Compound; Symmetry; System; Functional; Result
ZnCd2MgO4; #6; uniaxially strained by +3% along [001], zero transverse strain; PBEsol; "direction-averaged hole mass mh (harmonic mean) 0.325 m_e; tension-positive uniaxial stress 5.443 GPa"
cubic perovskite SnSrO3; -; +1% uniaxial deformation along [111]; TPSS; "direction-averaged hole mass mh (harmonic mean) 1.000 m_e; elastic strain energy 0.853 meV/atom; tension-positive uniaxial stress 2.110 GPa"